DFT (r2SCAN) run on InS2SeY4 (I-4m2) finished: density of states within about 0.4 eV of the Fermi level = 0.272 states/eV per atom, shear modulus (Hill average) = 46.47 GPa, Young's modulus (Hill average) = 115.8 GPa, energy of mixing from Y4InSe3 and Y4InS3 in the I4/mmm structure = 3.240 meV/atom, Poisson's ratio (Hill average) = 0.246, longitudinal speed of sound in a polycrystal = 5.117 km/s
DFT-PBEsol run on Ga3La2Pt4Si (C222) finished: density of states within about 0.4 eV of the Fermi level = 0.528 states/eV per atom
DFT (LDA) run on Al3CoIrNi (P3m1), silver-for-nickel substitution, 1-in-6 replacement finished: density of states within about 0.4 eV of the Fermi level = 0.577 states/eV per atom, net spin moment of the cell = 0.005 μB, largest spin moment on one atom = 0.001 μB
rVV10 run on Cl6Hg3Se2Zr (P21/c), gallium-for-mercury substitution (site 1 of 2), 1-in-6 replacement finished: lattice constant a = 6.499 Å, lattice constant b = 7.450 Å, lattice constant c = 13.68 Å, mean distance from the doped site to its 2 nearest neighbours = 2.714 Å, change in volume per atom = -0.253 %
BEEF-vdW run on La5Ag4Al (P4/mmm), Tl substituting for Al, 1 in 4 (remark: doubtful: it includes the strain energy of another functional's geometry) finished: substitution energy = 0.11 eV
DFT (r2SCAN) run on zircon (ZrSiO4), cadmium-for-zirconium substitution, 1-in-6 replacement finished: lattice constant a = 6.651 Å, lattice constant c = 6.037 Å, mean distance from the doped site to its 8 nearest neighbours = 2.322 Å, change in volume per atom = 1.638 %
DFT-PBEsol run on double perovskite strontium copper tungstate finished: net magnetic moment = 0.09 μB/atom
hybrid DFT (HSE06) run on BaMn2O14Si4Sr2 (C2) finished: largest spin moment on one atom = 3.800 μB
hybrid DFT (HSE06) run on AuInNi2Sb (P3m1) finished: theoretical band gap = 0.00 eV
r2SCAN+D4 run on AsCuO4 (C2/c) finished: theoretical widest gap near the Fermi level = 1.320 eV, theoretical gap between filled and empty levels = 1.320 eV
SevenNet-l3i5 (machine-learned potential) run on AlGaPt2Sr (I-4m2), copper-for-platinum substitution, 1-in-10 replacement finished: substitution energy = 1.67 eV
r2SCAN+D3(BJ) run on AuCs3Ge4 (Pmmn), (100) slab, 14.2 Å thin film finished: ionization energy = 2.53 eV
mBEEF run on SSe5Sn2Zr (Cm) finished: theoretical smallest direct gap = 1.010 eV
PET-MAD-S 1.6 (machine-learned potential) run on Ca4Nb4SnGe3 (Amm2) finished: bulk modulus = 69 GPa
optB88-vdW run on ordered PdSe0.5S1.5 (Pc), neutral palladium vacancy (site 2 of 2), 24-atom supercell, referenced to the pure elements finished: formation energy = 1.44 eV
DFT-PBEsol run on Sr2Cu3Ga4Ge (P-4m2) finished: density of states within about 0.4 eV of the Fermi level = 0.394 states/eV per atom